rev-vdW-DF2 run on the reaction Ti(NH)Br3* + H* → Ti(NH)Br2* + HBr* on N/Ti-terminated TiN(100) (remark: freeing the products takes more than this barrier; a reactant or product has no intact minimum) finished: stretched Ti-Br bond length in the TS geometry (bond breaking) = 3.20 Å, Br-H bond length in the transition state (forming bond) = 1.52 Å, transition-state imaginary-mode wavenumber with immobile slab atoms, sign dropped = 147 cm-1, Bader charge on the adsorbate in the transition state (net) = -0.69 e, ZPE correction to the forward barrier = -0.05 eV
rev-vdW-DF2 run on Al(CH3CH(CH2)CH3)3(ad) + TiBr4(ad) → Al(CH3CH(CH2)CH3)3Br(ad) + TiBr3(ad) on γ-TiAl(110) (Al-terminated) (remark: the saddle is only one stage's, and another may be higher; DFT didn't follow the whole path) finished: stretched Ti-Br bond length in the TS geometry (bond breaking) = 3.26 Å, Al-Br bond length in the transition state (forming bond) = 2.77 Å, transition-state imaginary-mode wavenumber with immobile slab atoms, sign dropped = 37 cm-1, Bader charge on the adsorbate in the transition state (net) = -1.77 e, ZPE correction to the forward barrier = -0.04 eV
rev-vdW-DF2 run on *TiBr2 + *H → *TiBr + *HBr over Si-terminated TiSi(210) (cell axes b < c < a) (remark: the saddle is mainly another motion than the bond's breaking) finished: stretched Ti-Br bond length in the TS geometry (bond breaking) = 4.88 Å, Br-H bond length in the transition state (forming bond) = 1.46 Å, transition-state imaginary-mode wavenumber with immobile slab atoms, sign dropped = 298 cm-1, Bader charge on the adsorbate in the transition state (net) = 0.31 e, ZPE correction to the forward barrier = -0.04 eV
rev-vdW-DF2 run on the reaction TiBr4* + Si* → TiBr3* + SiBr* on Si-terminated C54-TiSi2(111) (remark: the barrier may be too low, as DFT didn't follow the whole path) finished: stretched Ti-Br bond length in the TS geometry (bond breaking) = 2.56 Å, Br-Si bond length in the transition state (forming bond) = 2.84 Å, transition-state imaginary-mode wavenumber with immobile slab atoms, sign dropped = 52 cm-1, Bader charge on the adsorbate in the transition state (net) = -1.00 e, ZPE correction to the forward barrier = -0.01 eV
rev-vdW-DF2 run on the reaction TiBr4* + AlCl3* → AlBrCl3* + TiBr3* on Al-terminated Al3Ti(110) (remark: close to its periodic image, so may depend on the cell's size) finished: stretched Ti-Br bond length in the TS geometry (bond breaking) = 4.48 Å, Br-Al bond length in the transition state (forming bond) = 2.92 Å, transition-state imaginary-mode wavenumber with immobile slab atoms, sign dropped = 31 cm-1, Bader charge on the adsorbate in the transition state (net) = -2.66 e, ZPE correction to the forward barrier = -0.02 eV